MoZrHf (I4mm) by MACE-MPA-0 (machine-learned potential) => elastic constant C44 28.21 GPa, Poisson's ratio (Hill average) 0.378, longitudinal speed of sound in a polycrystal 3.983 km/s, transverse speed of sound in a polycrystal 1.766 km/s, elastic Debye temperature 217.4 K
WTaSe2Te2 (P3m1), Cl_Se center (site 2 of 4), substituted fraction x = 1/12 by optB88-vdW (remark: doubtful: it includes the strain energy of another functional's geometry) => substitution energy -0.85 eV
GaAu2Mn(110) surface (Fm-3m), 6.7 Å thick film by PBEsol => work function 4.65 eV
CoAgCl3 (Cmc2_1), 2D slab, 2-layer-thick film by r²SCAN+D3(BJ) (remark: not the ground state) => cleavage energy 0.22 J/m²
RhIrFeSc (F-43m) by r2SCAN => net magnetic moment 1.17 μB per atom
AlInSr6 (I4/mmm) by HSE06 (remark: doubtful: it includes the strain energy of another functional's geometry) => formation energy -0.14 eV per atom
CdVI4 (C2/m), 2D slab, 2-layer-thick film by HSE12s => largest spin moment on one atom 2.705 μB
Zn8S3O2SeTe2 (Pmm2) by PBEsol => density of states within about 0.4 eV of the Fermi level 0.120 states/eV per atom
Ba4As (I4/m), V_As (q = 0) center, calculated in a cell of 25 atoms by PBEsol => mean outward shift of the defect site's first shell of neighbours 0.159 Å, largest shift of a host atom 0.164 Å
Al6BAs7 (R3m), Ga_B center, substituted fraction x = 1/4 by r²SCAN+D3(BJ) (remark: doubtful: it includes the strain energy of another functional's geometry) => substitution energy -2.38 eV
Zn2NiSc3(100) surface (Cmmm), 11.6 Å thick film by HISS (remark: doubtful: it includes the strain energy of another functional's geometry) => surface energy 1.33 J/m²
L12 Rh3V, In_V center, substituted fraction x = 1/8 by PBEsol => substitution energy 0.75 eV
VTi2N3(010) surface (P2_1/m), 5.9 Å thick film by optB88-vdW (remark: doubtful: it includes the strain energy of another functional's geometry) => surface energy 2.90 J/m²
Au4Ti (C2/m), Ge_Au center, substituted fraction x = 1/24 by HISS => density of states within about 0.4 eV of the Fermi level 0.335 states/eV per atom
Ga4CdO7 (C2/c), V_Ga (q = 0) center (site 2 of 2), calculated in a cell of 24 atoms by evGW0@r²SCAN => computed widest gap near the Fermi level 3.041 eV, computed gap between filled and empty levels 3.041 eV
Co5CuAl6 (Cmmm), (010) surface, 6.1 Å film by vdW-DF2 => net magnetic moment 0.00 μB per atom
Ag3Y4Ca2 (Amm2) by r2SCAN => formation energy -0.14 eV per atom
Hg3SSe2 (Cmc21), (100) surface, 19.2 Å film by N12-SX => computed smallest direct gap 0.740 eV
Cr2CuC (Pmmn) by PBEsol => formation energy 0.06 eV per atom
In3IrCa3Ge2(10-10) surface (P-62m), 19.0 Å thick film by PBEsol => work function 3.23 eV
V3SrO7 (Pmmn), Cl_O center (2-fold site), 7.14% Cl doping by PBEsol (remark: doubtful: the moment doesn't fit the electron count, so bands are partly filled on this k-mesh) => net spin moment of the cell 6.5 μB, largest spin moment on one atom 1.498 μB
AlGa2As2Sb (Pm), V_As (q = 0) center (site 4 of 4), calculated in a cell of 24 atoms by PBEsol (remark: doubtful) => net spin moment of the cell 0.008 μB, largest spin moment on one atom 0.000 μB
Au3TiMg2(110) surface (P4/mmm), 6.7 Å thick film by r2SCAN (remark: doubtful) => spin polarisation near the Fermi level 14.29 %
Ni5Co3 (Pmm2) by r2SCAN => density of states within about 0.4 eV of the Fermi level 1.040 states/eV per atom, spin polarisation near the Fermi level -74.13 %, largest spin moment on one atom 1.986 μB